Computed values

Formula & Symmetry & System & Functional & Theoretical band gap [eV] \\
\hline
CaPt2Ga2(100) & I4/mmm & 6.1 Å film & HSE06 hybrid DFT & 0.00 \\
Ca8Ga2Si(100) & C2/m & 8.5 Å film & r2SCAN meta-GGA & 0.00 \\
Fe2Al(100) & I4/mmm & 4.3 Å film & r2SCAN meta-GGA & 0.00 \\
In2HfCl2Br4(001) & C2/m & 11.9 Å film & HSE06 hybrid DFT & 3.75 \\
Sr2Mg2ZnCu3Si4 & Cm & - & HSE06 hybrid DFT & 0.00 \\
NbAu2 & P6/mmm & - & PBEsol+DMFT & 0.00 \\
Sc4InGeC2(11-20) & P-6m2 & 8.2 Å film & HSE06 hybrid DFT & 0.00 \\
WCo2Ni(100) & I-4m2 & 3.5 Å film & PBEsol+SOC & 0.00 \\